First-principles data

| Crystal | Case | Functional | Remark | Result |
|---|---|---|---|---|
| the aqueous equilibrium [Sb(OH)4]⁻ + C6H8O7 ⇌ [Sb(C6H4O7)(H2O)2]⁻ + 2 H2O | ligand, in any protonation state: citrate | ωB97M-V/SMD//B3LYP-D4 with no outer waters | not checked against measurements, and ωB97M-V/SMD's mean absolute error on binding constants is 9.3 log units | log K at 25 °C 14.7; standard Gibbs energy of reaction (ΔrG°) at 25 °C -83.8 kJ mol⁻¹ |
| complexation of aqueous Zr(OH)4(H2O)2 by C4H7NO4 to form Zr(C4H5NO4)(OH)2(H2O)2 plus 2 H2O | ligand, in any protonation state: iminodiacetate | DLPNO-CCSD(T)/CBS//B3LYP-D4 plus ωB97M-V/SMD solvation with no outer waters | not checked against measurements, and ωB97M-V/SMD's mean absolute error on binding constants is 9.3 log units | log K at 25 °C 15.8 |